Simulation summary

WTaAs₂ (Pmn2₁); vdW-DF2 (remark: doubtful: it includes the strain energy of another functional's geometry); energy of mixing from WAs and TaAs in the Pnma structure -28.06 meV/atom